Calculations on a (11$\bar{2}$0)-oriented surface of InGa$_{4}$Bi (P6/mmm) (11.8-Å-thick slab) with PBEsol+D3 yield a theoretical energy gap of 0.00 eV. Calculations on SrCa$_{2}$N$_{2}$ (P$\bar{3}$m1) with PBEsol+D3 yield a theoretical energy gap of 1.59 eV. Calculations on a (10$\bar{1}$0)-oriented surface of CaAg$_{2}$Ga (R$\bar{3}$m) (3.9-Å-thick slab) with HISS yield a theoretical energy gap of 0.00 eV. With HSE06 hybrid DFT, we obtain for SnO$_{2}$ (P4$_{2}$/nmc) a theoretical energy gap of 2.75 eV. In experiments on SnO2 (P42/mnm), the band gap is 3.6 eV (bulk). Calculations on the (010) surface of Sc3AsTe2 (C2/c) (6.0 Å film) with HSE06 hybrid DFT yield a theoretical energy gap of 0.00 eV. Calculations on RhSbO$_{4}$ (I4$_{1}$md) with HISS+SOC yield a theoretical energy gap of 3.06 eV. With r2SCAN meta-GGA, we obtain for Fe4PtPd2Ni3 (P4mm) a theoretical energy gap of 0.00 eV. With vdW-DF3-opt2, we obtain for a (100)-oriented surface of BaCaZn (I4mm) (13.5-Å-thick slab) a theoretical energy gap of 0.00 eV. Calculations on the (100) surface of RbAgGaF6 (C2) (8.6 Å film) with DFT (PBEsol) yield a theoretical energy gap of 0.00 eV. With HSE06 hybrid DFT, we obtain for a (11$\bar{2}$0)-oriented surface of CaPtAl$_{2}$ (R3m) (6.5-Å-thick slab) a theoretical energy gap of 0.00 eV. With vdW-DF3-opt1, we obtain for Zn3CdHg2S6 (P1) a theoretical energy gap of 0.75 eV. With HSE06 hybrid DFT, we obtain for W$_{2}$O$_{3}$ (R$\bar{3}$c) a theoretical energy gap of 0.00 eV. Calculations on a (100)-oriented surface of Ag$_{2}$In$_{2}$Sn (P4/mbm) (4.1-Å-thick slab) with HSE06 hybrid DFT yield a theoretical energy gap of 0.00 eV. With r2SCAN meta-GGA, we obtain for the (110) surface of ZnHfN2 (I-42d) (8.3 Å film) a theoretical energy gap of 1.51 eV. With HSE06 hybrid DFT, we obtain for Pb$_{4}$MgSe$_{3}$S$_{2}$ (P1) a theoretical energy gap of 1.43 eV. With DFT (PBEsol), we obtain for the (10-10) surface of RbTlI2 (R-3m) (7.2 Å film) a theoretical energy gap of 2.46 eV.